r2SCAN+rVV10 predicts that Ba2SrTi2O7 (space group I4/mmm) has a formation enthalpy of -3.42 eV atom⁻¹.
hybrid DFT (HSE06) gives CsF₈TlZr (space group C2/c) a V/N of 14.5 Å³/atom.
DFT (r2SCAN) gives BaHfO₉Si₃ (space group P6̄c2) (remark: with most of the surface rearranged) a formation energy of a 5 nm nanoparticle of -3.149 eV atom⁻¹.
DFT (r2SCAN) gives a (112)-oriented CdGa₃GeY₂ surface (space group P2₁/m) a surface energy per unit area of 0.87 J m-2.
r2SCAN+rVV10 gives As₂BeSi (space group P4̄m2) a ρ_calc of 4.14 g/cm3, an energy above the convex hull of competing phases of 7 meV/atom and a cohesive energy (E_coh) of 4.00 eV atom⁻¹.
r2SCAN+rVV10 predicts that Al₅F₃₀In₄Tl (space group P1̄) has a B_0 of 40 GPa.
r2SCAN+rVV10 predicts that distorted perovskite calcium hafnium sulfide has a V/N of 21.2 Å³/atom.
r2SCAN+rVV10, without spin-orbit coupling, over all directions gives Ge₂O₆Si (space group C2/m) an electron effective mass of 0.36 mₑ.